Calculated properties

Compound & Symmetry & System & Theory & Remark & Result \\
\hline
interstitial O atom in the vicinity of the a-Al2O3/a-In3GaZn2O8 interface & - & located 7.3 Å from interface 2 within a-In3GaZn2O8, at q = +2 bonded to 1 In + 1 O + 1 Zn, at q = -2 bonded to 2 In + 2 Zn & HSE06 hybrid DFT & one site in one model; a metastable level; this method missed its lab check; includes rebonding & vertical level above valence band of amorphous In3GaZn2O8 (charge +1 to 0) 2.47 eV; relaxation energy after the vertical transition (charge +1 to 0) 1.42 eV; vertical level above valence band of amorphous In3GaZn2O8 (charge 0 to +1) -0.10 eV; relaxation energy after the vertical transition (charge 0 to +1) 1.15 eV; mass-weighted displacement ΔQ between the charge states (+1/0) 7.8 amu^½ Å \\
Ge wet-etch step modeled by Ge-Ge cleavage of the Ge(GeH3)(OH)2-GeH3 cluster with F⁻(aq) & - & 6 additional explicit water molecules, 1 M etchant, associative mechanism & LC-ωPBE-D3(BJ)/SMD//B3LYP-D4 & this method missed its lab check & Gibbs energy of the reactant complex relative to the separated reactants (25 °C) 9.8 kJ/mol; Gibbs energy of the first transition state relative to the separated reactants (Ge-F forms, 25 °C) 39.2 kJ/mol; Gibbs energy of the first intermediate relative to the separated reactants (adduct, 25 °C) 35.3 kJ/mol; Gibbs energy of the second transition state relative to the separated reactants (Ge-Ge breaks, 25 °C) 123.1 kJ/mol; Gibbs energy of the second intermediate relative to the separated reactants (with the bond broken and a new group on the center, 25 °C) 105.7 kJ/mol; Gibbs energy of the third transition state relative to the separated reactants (H transfer, 25 °C) 115.2 kJ/mol \\
amorphous MgSiO3 & - & one Ar atom, at one cell's bottleneck, in a ring of 3 Mg, 3 Si and 6 O atoms, centred 2.03 Å from the nearest atom of the undisturbed glass, closest contact Ar to O 2.60 Å & PBE0-D3(BJ) on r²SCAN+rVV10 geometries & not checked against measurements; a learned potential made the glass; bonds of the glass change; one of the path's saddles is unconfirmed, so the barrier may be too low; a lower path may be missing & barrier to permeation (highest point of the easiest path through the glass, relative to the free gas) 3.88 eV; barrier to diffusion (highest point of the easiest path through the glass, relative to the lowest site) 3.57 eV \\
H-saturated Si(100)-2×1 (two H per dimer, one on each Si) & - & reaction Si-H* + Ta(NtBu)(NEt2)3 → Si-Ta(NtBu)(NEt2)2* + HNEt2 (ligand exchange on a hydrogen-ended surface), lateral cell size 1.18 nm² & RPBE//r²SCAN+rVV10 & not checked against measurements; crowded by its periodic images & activation barrier (from the adsorbed state) 1.02 eV; transition-state energy (relative to the separated reactants) 1.55 eV; reverse barrier (from the adsorbed products) -0.40 eV \\
rhombohedral LiNbO3 & R3c, no. 161 & LiNbO3-type structure, under hydrostatic tension & r2SCAN meta-GGA & past the first instability in r2SCAN & volume change (at 4% mean linear strain) 12.5 % \\
gas-phase reaction [GaH2Me]2 → 2 GaH2Me & - & - & a collision-limit estimate on r²SCAN-D4//PBE0-D3(BJ) & not checked against measurements & log10 of an upper bound on the high-pressure rate constant in s⁻¹ (200 °C) 6.0; log10 of an upper bound on the high-pressure rate constant in s⁻¹ (300 °C) 8.2; log10 of an upper bound on the high-pressure rate constant in s⁻¹ (400 °C) 9.7 \\
bismuth interstitial in amorphous Ti42Si8N50 & - & initial guess: largest voids, structure relaxed, mean across sites & r2SCAN meta-GGA & this method missed its lab check; a learned potential made the glass; other atoms move most in some hops; single hops understate the barrier to diffusion & barrier of the easiest single hop 3.35 eV; solution energy at the easiest hop's saddle (against bulk Bi) 4.37 eV \\
coherently strained Al0.25Ga0.75N on GaN(0001) & - & Ga atom (bonded to 1 H at 1.68 Å and 3 N at 1.91 to 1.93 Å; bonded to the added H; 0.9 Å into the GaN from the interface at the Ga face (0001) of GaN) at an N vacancy with added H (charge 0; 0.9 Å into the GaN from the interface at the Ga face (0001) of GaN) in a stack & HSE06 ΔSCF & atoms' shifts narrowly missed their lab check; one small model of the interface; the alloy is an ordered stand-in & core-level Ga 2p binding-energy shift (relative to the mean line inside the GaN without the defect) 0.42 eV \\